Simulation summary

- FeMnCo2Ni8 in P-31m: DFT-r2SCAN computed band gap 0.00 eV
- alpha-niobium(IV) oxide, -0.5% equibiaxial strain in (001): DSH computed band gap 1.58 eV; vs measured: unstrained NbO2 (I41/a): band gap = 0.88 eV
- ScAsO₄ (scandium orthoarsenate) in P2₁/c: DFT-r2SCAN electron effective mass 0.53 electron masses
- Li₂TlNbO₄ in I4̄2m: evGW@r2SCAN computed smallest direct gap 5.122 eV
- Zn₅In₂S₈ in I4̄m2, +0.8% [110] uniaxial strain: DFT-HSE06 lattice constant a 7.748 Å, lattice constant c 10.97 Å, density 4.099 g/cm³, mean distance to the nearest neighbour 2.346 Å, shortest distance from S to its first shell of neighbours 2.313 Å, longest distance from S to its first shell of neighbours 2.511 Å
- CaHfN₂ in R3̄m, P2/m-ordered: DFT (LDA) (remark: doubtful: it includes the strain energy of another functional's geometry) energy relative to the R-3m order 0.026 meV/atom
- Ag₂ZnSiS₄ in I4̄, -1.5% equibiaxial strain in (001): TASK computed band gap 3.06 eV; vs measured: unstrained Ag2ZnSiS4 (Pc): optical gap = 3.28 eV
- Zr₂VS₄Te₂ in Cm: HSE06+D3(BJ) magnetic moment 0.19 μB per atom
- MgZnAl₄O₈ in Amm2: DFT-PBEsol formation energy -2.79 eV per atom
- Cs₃TeO₄F in I4/mcm: SevenNet-0 (machine-learned potential) bulk modulus 18 GPa
- Cd₆S₅Te in R3, under 4.5 GPa pressure: M06-SX computed band gap 2.14 eV
- TaSe₂ (tantalum(IV) selenide) in R3̄m: r2SCAN+D3(BJ) lattice constant a 3.481 Å, lattice constant c 19.21 Å, density 8.370 g/cm³, mean distance to the nearest neighbour 2.592 Å, shortest distance from Se to its first shell of neighbours 2.592 Å, longest distance from Se to its first shell of neighbours 2.592 Å; vs measured: a = 3.428, c = 19.1 Å (3R, phase reported at Ta excess x 0.03-0.25), density = 8.593 g/cm³ (CdCl2 type, powder, X-ray density)
- RbCuC₂ in P4₂/mmc: DFT-r2SCAN bulk modulus 31 GPa
- nitronium nitrate (N2O5) in P63/mmc, at 0.5 GPa: DD-RSH-CAM computed band gap 6.00 eV
- LiNiI₄ in P2/m: DFT-HSE06 magnetic moment 0.18 μB per atom
- V₅RhSi₂ in P4̄m2: TM computed band gap 0.00 eV
- CrAs₂ (chromium diarsenide) in Pnnm, parallel spin alignment: DFT (LDA) computed band gap 0.00 eV
- alpha-tetrafluoromethane, under 2 GPa pressure: HSE06+D3 longest distance from C to its first shell of neighbours 1.324 Å, change in volume -15.47 %
- VRuNiPt in Pmmm: MACE-MPA-0 (machine-learned potential) (remark: without LO-TO splitting) highest zone-center phonon 212 cm⁻¹
- RuIr₂Co₂ in P3̄m1, parallel spin alignment: DFT (LDA) volume 12.4 Å³ per atom
- CaMgAu2Si2 in P-3m1: DFT-PBEsol computed band gap 0.00 eV
- CuAgN₂C₂O₂ in P1̄, P1̄ site ordering, fraction of unlike pairs = 0%: rev-vdW-DF2 density of states within about 0.4 eV of the Fermi level 0.250 states/eV per atom, energy relative to the C2/m order 54.54 meV/atom
- Ca₃MoO₆ in C2/m: DFT (LDA) (remark: doubtful: it includes the strain energy of another functional's geometry) formation energy -3.15 eV per atom
- V₂WSi₆ in C222, -2% [001] uniaxial strain: PBEsol+DMFT computed band gap 0.00 eV
- Nb₅Se₄ in I4/m: WC density of states within about 0.2 eV of the Fermi level 0.557 states/eV per atom
- TiW₂AlC₂ in P6₃/mmc, -1.5% equibiaxial strain in (0001): DFT-r2SCAN strain normal to the (0001) plane 1.069 %
- Cr5Al2C3 in R-3m: SevenNet-l3i5 (machine-learned potential) shear modulus (Hill average) 69.11 GPa, Young's modulus (Hill average) 185.8 GPa, elastic constant C11 274.1 GPa, elastic constant C12 150.7 GPa, elastic constant C13 155.2 GPa, elastic constant C33 329.9 GPa
- HgInGa4Se8 in P-42m, -1% biaxial strain in the (001) plane: WC (remark: doubtful: the average over energy may be far from the value at the Fermi level itself, and can even change the other way) density of states within about 0.4 eV of the Fermi level 0.230 states/eV per atom
- Al₆GaP₄As₃ in R3m: PET-OMAD-S (machine-learned potential) shear modulus (Hill average) 39.94 GPa, Young's modulus (Hill average) 102.0 GPa, elastic constant C11 138.1 GPa, elastic constant C12 50.16 GPa, elastic constant C13 40.41 GPa, elastic constant C33 145.3 GPa
- TaW3Cu2 in Cmmm, -3% uniaxial strain along [010]: r2SCAN+SOC density of states within about 0.2 eV of the Fermi level 0.647 states/eV per atom
- In6Rh2Pt in P-3m1: SCAN (remark: doubtful: it includes the strain energy of another functional's geometry) formation energy -0.32 eV per atom
- Ta₂TiGe₃C₆ in P3m1: PET-MAD-S 1.6 (machine-learned potential) shear modulus (Hill average) 93.39 GPa, Young's modulus (Hill average) 238.6 GPa, elastic constant C11 326.6 GPa, elastic constant C12 93.42 GPa, elastic constant C13 108.6 GPa, elastic constant C33 334.1 GPa